intermetallic Hf₂Zn₃In [Fmmm], neutral In-on-Hf antisite (next to 2 Hf, 2 In and 10 Zn), 36-atom simulation cell; r²SCAN; mean outward shift of the defect site's first shell of neighbours 0.047 Å; largest shift of a host atom 0.132 Å
Nb5Ge2Sb [I4/mcm], neutral Nb vacancy (4-fold site), 32-atom cell; r²SCAN; mean outward shift of the defect site's first shell of neighbours -0.185 Å; largest shift of a host atom 0.185 Å
Hf3PtAl3Ge2 [P31m], neutral Hf vacancy, 27-atom cell; r²SCAN; mean outward shift of the defect site's first shell of neighbours -0.015 Å; largest shift of a host atom 0.110 Å
intermetallic TaNb₂Fe₈Al [P3m1], neutral Al-on-Fe antisite (site 4 of 4), 36-atom simulation cell; r²SCAN; mean outward shift of the defect site's first shell of neighbours 0.029 Å; largest shift of a host atom 0.047 Å
intermetallic YRhAu₂ [I4̄m2], neutral Y-on-Au antisite (site 2 of 2), 32-atom simulation cell; r²SCAN; mean outward shift of the defect site's first shell of neighbours 0.038 Å; largest shift of a host atom 0.180 Å
MgP2 [Pna21], neutral Mg vacancy, 48-atom cell; r²SCAN; mean outward shift of the defect site's first shell of neighbours -0.017 Å; largest shift of a host atom 0.193 Å
intermetallic Fe₂Pt₉Zn [P4/mmm], neutral Fe-on-Pt antisite (site 1 of 4), 48-atom simulation cell; r²SCAN; mean outward shift of the defect site's first shell of neighbours -0.025 Å; largest shift of a host atom 0.072 Å
dicopper telluride [Cmcm], neutral Cu vacancy defect (11-fold site), 36-atom simulation cell; r²SCAN+D3(BJ); mean outward shift of the defect site's first shell of neighbours -0.067 Å; largest shift of a host atom 0.447 Å
intermetallic IrRh₄Al₅ [P4/mmm], neutral Al vacancy defect (site 2 of 3), 40-atom simulation cell; r²SCAN; mean outward shift of the defect site's first shell of neighbours -0.020 Å; largest shift of a host atom 0.117 Å
palladium copper gallium oxide PdCuGaO₄ [Imma], neutral Pd vacancy defect, 28-atom simulation cell; r²SCAN; mean outward shift of the defect site's first shell of neighbours 0.175 Å; largest shift of a host atom 0.295 Å
ZrMn6AlSn5 [P-6m2], neutral Zr-on-Sn antisite (site 1 of 4), 39-atom cell; PBEsol; mean outward shift of the defect site's first shell of neighbours -0.010 Å; largest shift of a host atom 0.043 Å
ordered BiSbS₀.₅Te₂.₅ [Cm], neutral Sb-on-Te antisite (site 5 of 5), 30-atom simulation cell; r²SCAN+D3(BJ); mean outward shift of the defect site's first shell of neighbours -0.105 Å; largest shift of a host atom 0.109 Å